Computed values

α-quartz SiO2, complex of a Sn dopant on a Si site and a H interstitial, in its lowest form at each charge by DD-r²SCAN (remark: the supercell may bias an open shell's anisotropy; not checked against measurements) -> lowest eigenvalue of the elastic dipole tensor in charge state 0 (positive for lattice expansion) 4.3 eV, intermediate eigenvalue of the elastic dipole tensor in charge state 0 (positive for lattice expansion) 6.4 eV, maximum eigenvalue of the elastic dipole tensor Pij for q = 0 (positive = expansive) 11.7 eV
Si, complex of a substitutional Ga atom and a Cr interstitial, in its lowest form at each charge by r2SCAN meta-GGA -> lowest eigenvalue of the elastic dipole tensor in charge state 0 (positive for lattice expansion) 5.5 eV, intermediate eigenvalue of the elastic dipole tensor in charge state 0 (positive for lattice expansion) 5.5 eV, maximum eigenvalue of the elastic dipole tensor Pij for q = 0 (positive = expansive) 6.1 eV
rutile GeO2, complex of a Sb dopant on a Ge site and an O vacancy, in its lowest form at each charge by DD-r²SCAN (remark: not checked against measurements) -> lowest principal value of the elastic dipole tensor for q = +1, EF = E_VBM (positive = expansive) 3.7 eV, intermediate principal double-force moment of the defect (elastic dipole, positive = expansive), charge +1, Fermi level at the top of the valence band 11.2 eV, largest principal value of the elastic dipole tensor in charge state +1 with the Fermi level at the VBM (positive for lattice expansion) 17.7 eV
m-ZrO2, complex of a Sr dopant on a Zr site and a H interstitial, in its lowest form at each charge by r2SCAN meta-GGA (remark: not checked against measurements) -> lowest principal value of the elastic dipole tensor for q = -1, EF = E_VBM (positive = expansive) 15.5 eV, intermediate principal double-force moment of the defect (elastic dipole, positive = expansive), charge -1, Fermi level at the top of the valence band 20.4 eV, largest principal value of the elastic dipole tensor in charge state -1 with the Fermi level at the VBM (positive for lattice expansion) 25.1 eV